Q: What does r²SCAN give for In3GaAs2SbP (space group C2) (remark: doubtful: the gap is so narrow that the bands may be inverted)?
A: The hole mass (harmonic mean over directions) is 0.065 m_e.

Q: What does HISS give for TlAl₃Au₄Ti₄ (space group P-43m)?
A: The hole mass (harmonic mean over directions) is 1.121 m_e, the shear modulus (Hill average) is 59.18 GPa, the Young's modulus (Hill average) is 155.0 GPa, the highest zone-centre vibration of the computed cell is 338.5 cm⁻¹, the energy of mixing from TiAuAl and TiAuTl in the F-43m structure is 0.256 meV/atom and the Poisson's ratio (Hill average) is 0.309.

Task: estimate the TASK result for ZrBiLaSrO₆ (space group R3).
Answer: hole mass (harmonic mean over directions) 1.904 m_e

Task: estimate the r²SCAN result for Ga₂In₃As₅ (space group C2).
Answer: hole mass (harmonic mean over directions) 0.079 m_e

Task: estimate the r²SCAN result for Zn₂CaSrCl₈ (space group I-4) (remark: doubtful).
Answer: hole mass (harmonic mean over directions) 1.592 m_e

Q: What does GGA-PBEsol give for AgLaSe₂O₈ (space group P-3m1) (remark: doubtful: two programs disagree under PBEsol)?
A: The hole mass (harmonic mean over directions) is 3.802 m_e.

Q: What does GLLB-SC give for Sr₅BaS₂Te₂Se₂ (space group Pm)?
A: The hole mass (harmonic mean over directions) is 0.565 m_e.

Task: estimate the r²SCAN+D3(BJ) result for Al₄InAsSbP₃ (space group Cm).
Answer: hole mass (harmonic mean over directions) 0.344 m_e

Task: estimate the TASK result for MgNbRuAl (space group F-43m) (remark: doubtful).
Answer: hole mass (harmonic mean over directions) 0.321 m_e

Task: estimate the r²SCAN result for ScY₅N₆ (space group C2/m).
Answer: hole mass (harmonic mean over directions) 0.384 m_e

Q: What does GGA-PBEsol give for Al₄CaSr₃O₁₀ (space group P1) (remark: doubtful)?
A: The hole mass (harmonic mean over directions) is 1.371 m_e.

Task: estimate the rev-vdW-DF2 result for an ultrathin sheet of HfSHBr (space group R3m) (1-layer slab).
Answer: hole mass (harmonic mean over directions) 0.583 m_e

Task: estimate the mTASK result for Na2SeS (space group P63mc).
Answer: hole mass (harmonic mean over directions) 1.141 m_e

Q: What does r²SCAN give for Fr2Tl3I5 (space group C2/m) (remark: doubtful)?
A: The hole mass (harmonic mean over directions) is 0.960 m_e.

Q: What does LMBJ give for Be3HgS4 (space group P-43m)?
A: The hole mass (harmonic mean over directions) is 0.574 m_e.

Q: What does MS1 give for HgSn₂O₂Cl₂ (space group C2/m) (remark: doubtful)?
A: The hole mass (harmonic mean over directions) is 1.461 m_e.

Task: estimate the r²SCAN result for NbTaSc₂O₈ (space group Immm).
Answer: hole mass (harmonic mean over directions) 2.061 m_e

Task: estimate the WC result for Cs₂SCl₄Br₂ (space group I4/mmm).
Answer: hole mass (harmonic mean over directions) 2.387 m_e

Q: What does GGA-PBEsol give for RbCsGeCl₃Br (space group Amm2) (remark: doubtful)?
A: The hole mass (harmonic mean over directions) is 0.196 m_e.

Q: What does MS-B86bl give for Ga₂Al₂In₂Te₅Se (space group Cm)?
A: The hole mass (harmonic mean over directions) is 0.471 m_e.

Task: estimate the LDA result for CrPS3Te (space group C2/m) (remark: doubtful).
Answer: hole mass (harmonic mean over directions) 0.949 m_e

Q: What does r²SCAN give for MgZnGeSi2O8 (space group Cm) (remark: doubtful)?
A: The hole mass (harmonic mean over directions) is 2.172 m_e.

Task: estimate the r²SCAN result for PbSr₂Ba₂GeS₈ (space group Pm).
Answer: hole mass (harmonic mean over directions) 0.556 m_e and median energy of the optical transitions 6.322 eV

Q: What does r²SCAN+D4 give for RaSb₂O₆ (space group P-31m) (remark: doubtful)?
A: The hole mass (harmonic mean over directions) is 1.855 m_e.